r2SCAN+rVV10 run on (101) face of alpha-cristobalite (SiO2) bearing 4.9 fluorine atoms per square nanometer, surface O atom (bonded to 2 Si, and to Al of the adsorbate; 1.3 Å below the adsorbate-free surface's top heavy atom) beside intact adsorbed AlMe2(OiPr), θ = 0.61 nm⁻² finished: d_min(O–Si) = 1.63 angstrom, d_max(O–Si) = 1.89 angstrom, O–Al bond length to the adsorbate = 1.88 angstrom